When a Zn atom (bonded to 4 O; 2.45 Å from the defect) at an O vacancy holding one H (charge +1; as H on metal; the missing O was bonded to 1 In, 1 Ga and 2 Zn; nearest metals Ga at 1.9 Å, In at 2.2 Å, Zn at 2.3 Å, Zn at 2.5 Å and Zn at 3.6 Å) in amorphous InGaZnO4 cooled from the melt at 270 K/ps is calculated with HSE06 on r2SCAN geometries (remark: such values missed their lab check; a learned potential made the glass; includes a lasting rearrangement of the glass; the sign means little, as η is near 1), the electric quadrupole interaction constant C_Q(⁶⁷Zn) is 21.6 MHz.